Within LAK on r²SCAN geometries, an O atom (bonded to 2 In, 1 Ga and 1 Zn; 2.90 Å from the defect) at an O vacancy holding two H (charge +2; as one H on metal and a hydroxyl; the missing O was bonded to 2 In and 2 Zn; nearest metals In at 2.0 Å, In at 2.2 Å, Zn at 2.2 Å, Zn at 2.3 Å and Ga at 3.4 Å) in amorphous InGaZnO4 with a low mass density of 5.24 g cm⁻³ (remark: such values missed their lab check; a learned potential made the glass) is found to have a quadrupole coupling C_Q of ¹⁷O of 1.57 MHz.